Computed values

Sc4BiSe3 (space group #139); r²SCAN; mass per unit volume: 5.851 g cm⁻³; nearest-neighbor distance averaged over all atoms: 2.748 Å; unit-cell edge length a: 5.630 Å; lattice parameter c: 11.21 Å; mean distance between the bismuth site and the 6 closest atoms: 2.859 Å
Na2CAs2 (space group #139); WC; average volume per atom: 31.9 A^3/atom
MgTiFe4 (space group F-43m), -0.5% uniaxial strain along [111]; SCAN+rVV10 (remark: doubtful); magnetic moment per atom: 1.09 μB per atom
Sr2PdI (space group P21/m); vdW-DF2; near-Fermi-level density of states (DOS, window half-width ≈ 0.2 eV): 0.389 states/eV per atom
V4Fe2NiPtSn4 (space group #82); MACE-MPA-0 (machine-learned potential); G_VRH: 32.24 GPa; aggregate Young's modulus Y (VRH): 89.32 GPa; elastic stiffness coefficient c11: 190.8 GPa; elastic stiffness coefficient c12: 102.7 GPa; elastic stiffness coefficient c13: 92.99 GPa; elastic stiffness coefficient c33: 209.5 GPa
LaSeF (space group P63/mmc), -1% biaxial strain in the (0001) plane; GGA-PBEsol; perpendicular strain ε⊥ along the (0001) normal: 0.792 %
Sr5BiPO2 (space group Cm); r²SCAN; mass per unit volume: 4.691 g cm⁻³; unit-cell edge length a: 15.70 Å; unit-cell parameter b: 4.861 Å; lattice parameter c: 7.414 Å; β angle of the conventional unit cell: 117.3 °
Co4Ag (space group R-3m); MACE-MPA-0 (machine-learned potential); lowest optical phonon frequency at Γ (imaginary shown as negative): 55.98 cm⁻¹
L12 titanium trialuminide (space group #221), -1.5% biaxial strain in the (001) plane; r²SCAN; near-Fermi-level density of states (DOS, window half-width ≈ 0.2 eV): 0.543 states/eV per atom; mean Fermi velocity ⟨vF⟩: 5.405 10⁵ m/s; energy difference ΔE with respect to the unstrained lattice: 5.677 meV/atom; ⟨σ∥⟩ (tension positive): -3.882 GPa
KBa2BiO5 (space group #71); MACE-MPA-0 (machine-learned potential); lowest optical phonon frequency at Γ (imaginary shown as negative): -71.10 cm⁻¹
Cs2SeS2 (space group #36), -2% uniaxial strain along [001]; M06-2X; calculated bandgap energy: 4.43 eV
Ba2Ni2Al (space group #71); MACE-MPA-0 (machine-learned potential); bulk modulus B0: 26 GPa
Ba2TiSnO6 (space group #225), -1.5% biaxial strain in the (001) plane; GGA-PBEsol (remark: without LO-TO splitting); top zone-centre optical mode: 782 cm⁻¹
LiGaSe2 (LGSe) (space group #49), Pccm order with 50% unlike pairs; rev-vdW-DF2; formation energy per atom: -0.80 eV/atom
KGaSiS4 (space group #5); SevenNet-l3i5 (machine-learned potential); bulk modulus B0: 24 GPa
C6H16B2Cl4N2 (space group #2), +4.5% biaxial strain in the (001) plane; r²SCAN+D3(BJ); energy difference ΔE with respect to the unstrained lattice: 2.223 meV/atom; ⟨σ∥⟩ (tension positive): 0.643 GPa
Sc6FeAg2 (space group #38), -0.8% biaxial strain in the (010) plane; GGA-PBEsol; longest Fe bond length in the first coordination shell: 2.741 Å; perpendicular strain ε⊥ along the (010) normal: 1.018 %
CH6BF4N3 (space group #160); GLLB-SC (remark: doubtful); hole effective mass mh* harmonically averaged over directions: 5.403 m_e
monoclinic AgCNS, -3% uniaxial strain along [100]; GGA-PBEsol (remark: doubtful: it relaxed to a cell whose proportions differ from the given one's by over 8%); hole effective mass mh* harmonically averaged over directions: 1.055 m_e; energy difference ΔE with respect to the unstrained lattice: 0.363 meV/atom; σ (uniaxial, tension positive): -0.174 GPa
CoCu2Al3 (space group #123); optB88-vdW; magnetic moment per atom: 0.08 μB per atom
ordered Hg0.75Zn0.25Se (space group #38); r²SCAN; longest Hg bond length in the first coordination shell: 2.688 Å
Ga4NAs2P (space group #160), at 2.5 GPa; GGA-PBEsol; average volume per atom: 18.6 A^3/atom
ordered Hg0.25Mg0.75S0.5Te0.5 (space group #160); GGA-PBEsol; formation energy per atom: -0.87 eV/atom
CuAlTe2 (copper aluminum telluride) (space group #6); rev-vdW-DF2; hole effective mass mh* harmonically averaged over directions: 0.299 m_e; G_VRH: 9.93 GPa; aggregate Young's modulus Y (VRH): 26.16 GPa; polycrystalline Poisson's ratio ν (Hill average): 0.317
Zr4PdSi4 (space group #12); PET-OMat-S (machine-learned potential); G_VRH: 84.76 GPa; aggregate Young's modulus Y (VRH): 211.8 GPa; polycrystalline Poisson's ratio ν (Hill average): 0.250; longitudinal acoustic velocity (polycrystalline average): 6.407 km s⁻¹; polycrystalline shear wave velocity: 3.701 km s⁻¹; Debye temperature ΘD from the average sound velocity: 472.0 K
SrMnSn (space group #129), at 0.5 GPa; r²SCAN; magnetic moment per atom: 0.00 μB per atom
β-tungsten monoboride (space group #63); BEEF-vdW; calculated bandgap energy: 0.00 eV [experimental value: band gap = 0 eV (β, orthorhombic Bf CrB-type, metallic, no gap)]
InYSe2 (space group #66); GGA-PBEsol; near-Fermi-level density of states (DOS, window half-width ≈ 0.2 eV): 0.366 states/eV per atom
CaNiSi2 (space group #194); mTASK; near-Fermi-level density of states (DOS, window half-width ≈ 0.2 eV): 0.256 states/eV per atom
Ca5MgTe5S (space group #8); HSE; average volume per atom: 30.0 A^3/atom
WPd2NiGe2 (space group #115), at 3 GPa; WC; near-Fermi-level density of states (DOS, window half-width ≈ 0.2 eV): 1.007 states/eV per atom
ordered MoSe0.25Te1.75 (space group #156), -2.4% biaxial strain in the (0001) plane; r²SCAN+rVV10 (remark: doubtful: two programs disagree under rev-vdW-DF2); CBM effective mass: 0.51 m_e